## BaPtGe₂ (space group Cmcm, orthorhombic)
r²SCAN results
Im ε_inter at ħω = 0.5 eV: 41
Im ε_inter at ħω = 0.75 eV: 28
Im ε_inter at ħω = 1 eV: 20
Im ε_inter at ħω = 1.25 eV: 14
Im ε_inter at ħω = 1.5 eV: 13
Im ε_inter at ħω = 2 eV: 12

## Hf2NbRu5B2 (space group P4/mbm)
r²SCAN results
size of the Nb NMR quadrupolar coupling CQ: 6.91 MHz
highest NQR transition frequency for Nb: 1.15 MHz
Vzz at the B nucleus: 0.04 ×10²¹ V/m²
EFG asymmetry parameter η at the B site: 0.78
size of the B NMR quadrupolar coupling CQ: 0.041 MHz
highest NQR transition frequency for B: 0.022 MHz

## Ni₃Ir₂ (space group R-3m, rhombohedral)
r²SCAN results
g(EF): 1.04 per eV per atom

## MgNiVO(PO₄)₂ (space group Pnma, orthorhombic)
r²SCAN+U results
mean atoms-in-molecules (AIM) basin volume for Mg: 5.7 Å3
mean atoms-in-molecules (AIM) basin volume for Ni: 8.7 Å3
mean atoms-in-molecules (AIM) basin volume for V: 7.0 Å3
mean atoms-in-molecules (AIM) basin volume for P: 2.8 Å3
mean atoms-in-molecules (AIM) basin volume for O: 14.6 Å3

## ThS₃ (space group Cmcm, orthorhombic)
r²SCAN+rVV10 results
hole effective mass along the a axis: 0.82 m₀
c-axis hole effective mass: 1.9 m₀
hole mass along the b-axis: 5.6 m₀

## Sc₃Pt₂Zn (space group P-3m1, trigonal)
r²SCAN results
ε1 at 633 nm: -4.1
optical dielectric constant (imaginary part, 633 nm): 6.4

## BaEuAg₂Te₂F₂ (space group P4mm, tetragonal)
r²SCAN results
DOS effective mass md* of the conduction band: 0.18 m₀
effective DOS Nc (T = 300 K): 1.8e+18 cm⁻³
spacing of the two lowest conduction bands in the spin channel of the CBM: 0.64 eV
absolute energy difference between the majority- and minority-spin conduction band edges: 0.18 eV
density of states effective mass of holes: 30 m₀
effective density of states at the valence band edge at 300 K: 4e+21 cm⁻³

## Mg₂Pd₂Zn₃ (space group C2/m, monoclinic)
r²SCAN results
400–700 nm absorption cross section per volume of a sphere in water in the small-particle limit: 24 μm²/μm³
700–1350 nm absorption cross section per volume of a sphere in water in the small-particle limit: 2.2 μm²/μm³

## RbMnBr4 (space group C2/c)
r²SCAN+U+rVV10 shifted to the HSE06 gap results
real part of the refractive index at 589 nm with the electric field 31° off the a axis: 1.86
real part of the refractive index for E ∥ b at 589 nm: 1.76
refractive index at 589 nm at 12° to the c axis: 1.94

## EuBi₂S₄ (space group Pnma, orthorhombic)
r²SCAN results
avg. Bader charge (Eu): 1.55 e
avg. Bader charge (Bi): 1.36 e
avg. Bader charge (S): -1.07 e

## RbErO₂ (space group R-3m, rhombohedral)
r²SCAN results
Vzz at the Rb nucleus: -13.6 ×10²¹ V/m²
EFG asymmetry parameter η at the Rb site: 0.00
size of the Rb NMR quadrupolar coupling CQ: 44.0 MHz
highest NQR transition frequency for Rb: 22.0 MHz
Vzz at the O nucleus: 0.102 ×10²¹ V/m²
EFG asymmetry parameter η at the O site: 0.00

## C₁₂H₁₈AgN₅O₃S (space group Pmn2₁, orthorhombic)
HSE06 results
calculated Eg^dir: 4.57 eV
calculated electronic band gap Eg with SOC included: 4.50 eV